Computed values

[r²SCAN+SOC] skutterudite IrP3, p-type carriers (remark: The undoped crystal's own electrons and holes change the coefficient by 10 μV/K or more up to 10¹⁸ per cm³ at 600 K and up to 10¹⁹ at 900 K, and the second set's often at heavier doping and lower temperature too. Those values hang on the gap, and on giving electrons and holes the same relaxation time. r2SCAN usually makes a gap too narrow. HSE06 gives these bands a gap of 0.78 eV): absolute Seebeck coefficient S(T = 600 K) at doping level N = 1e+18 cm⁻³ = 222 μV/K, absolute Seebeck coefficient S(T = 600 K) at doping level N = 1e+19 cm⁻³ = 167 μV/K, absolute Seebeck coefficient S(T = 600 K) at doping level N = 1e+20 cm⁻³ = 54 μV/K
[r²SCAN+rVV10 and r²SCAN] half-Heusler RhThSb: elastic stiffness C11 = 217 GPa, elastic stiffness C12 = 78.1 GPa, elastic stiffness C44 = 37.8 GPa